| compound | symmetry | case | functional | remark | result |
|---|---|---|---|---|---|
| Ru2Rh | P3m1 | - | DFT-LDA | - | near-Fermi-level density of states (DOS, window half-width ≈ 0.4 eV) 0.957 states/eV per atom |
| TaWN | P31m | substitutional S impurity at the N site (S_N) (site 2 of 2), 1 of 9 replaced | DFT (r2SCAN) | - | ΔE_sub 3.3 eV |
| Tb3Mn3Ga2Si | P31m | - | PBEsol+SOC | - | near-Fermi-level density of states (DOS, window half-width ≈ 0.4 eV) 2.622 states/eV per atom; maximum local spin moment 5.735 μ_B; magnitude of the largest atomic orbital magnetic moment 1.485 μ_B |
| Rb2TiBr4Cl2 | I4/mmm | - | rSCAN | doubtful: it includes the strain energy of another functional's geometry | formation energy referenced to the Fm-3m phases of Rb2TiBr6 and Rb2TiCl6 2.726 meV per atom |
| Be7FeCu8 | I4/mmm | near configuration | DFT (r2SCAN) | - | near-Fermi-level density of states (DOS, window half-width ≈ 0.4 eV) 0.299 states/eV per atom; degree of spin polarisation around EF -20.33 %; M_tot per cell 5.466 μ_B; maximum local spin moment 2.826 μ_B |
| ScPd4As2 | P4_2/mnm | (001) face, 8.0 Å thin film | PET-OMAD-S (machine-learned potential) | - | surface energy σ 1.3 J/m^2 |
| ZrTi3Sb2P2 | P3m1 | neutral Zr on the Sb site (Zr_Sb) (next to 3 Ti and 3 Zr), 32-atom supercell | MS-PBEl | - | near-Fermi-level density of states (DOS, window half-width ≈ 0.4 eV) 0.563 states/eV per atom |
| Mg2ZnBN3 | P6_3/mmc | substitutional Al impurity at the Zn site (Al_Zn), 1 of 6 replaced | r2SCAN+rVV10 | - | ΔE_sub -0.5 eV |
| BaV2CoO8 | P-3 | (10-10) surface, 8.9 Å film | DFT-LDA | doubtful | E_vac − E_CBM 7.1 eV |
| La2YNi2B2N3 | I4/mmm | (100) face, 5.5 Å thin film | vdW-DF2 | doubtful: it includes the strain energy of another functional's geometry | surface energy σ 1.4 J/m^2 |
| SrAu2Ga | P63/mmc | Cd substituting for Au, 1 in 16 | DFT (r2SCAN) | - | ΔE_sub 0.6 eV |
| CaIn6Sn | P4/mmm | substitutional Mg impurity at the In site (Mg_In) (site 1 of 2), 1 of 24 replaced | DFT (PBEsol) | - | ΔE_sub 0.0 eV |